DFT results

PBEsol run on NiRhF6 (R-3), Pt substituting for Ni, 1 in 4 finished: density of states within about 0.4 eV of the Fermi level = 0.604 states/eV per atom, spin polarisation near the Fermi level = -26.89 %, net spin moment of the cell = 7.912 μB, largest spin moment on one atom = 1.722 μB
HSE06 run on Au₃V (100) surface (P4/nmm), 6.2 Å thick layer finished: density of states within about 0.2 eV of the Fermi level = 0.405 states/eV per atom
MACE-MPA-0 (machine-learned potential) run on PtS (P4₂/mmc), Ag atom occupying a Pt lattice site (Ag_Pt), 1 out of 16 finished: substitution energy = 0.8 eV
rev-vdW-DF2 run on PtTeCl2 (P-1), sheet, 4 layers finished: electron affinity = 5.7 eV
N12 run on FeRuP₄ (110) surface (P2/m), 9.7 Å thick layer finished: calculated band gap = 0.0 eV
r2SCAN run on PdIrNb₂, (110) film, ≈8 Å thick, Nb → Ti substitution at the outermost Nb sites finished: work function = 4.1 eV
HSE06 run on Ga₇InP₆Sb₂ (Pm), Sn atom occupying a Sb lattice site (Sn_Sb) (next to 3 Ga and 1 In), 1 out of 4 finished: calculated widest gap near the Fermi level = 0.442 eV, calculated gap between filled and empty levels = 0.000 eV
r²SCAN-L run on TiAl5 (C2/m) finished: density of states within about 0.2 eV of the Fermi level = 0.676 states/eV per atom
LDA run on Pb₃Zr₅Se (P6₃/mcm), S atom occupying a Se lattice site (S_Se), 1 out of 4 finished: density of states within about 0.4 eV of the Fermi level = 0.553 states/eV per atom
r²SCAN-L run on HfSe₄ (P4/mcc) finished: volume = 25 Å³ per atom
r²SCAN+D3(BJ) run on Hf₅SSe₈Te (Cm), sheet, 2 monolayers finished: ionization potential = 5.7 eV
HSE12 run on CuRh₄Sc₃ (10-10) surface (R-3m), 5.1 Å thick layer finished: work function = 3.7 eV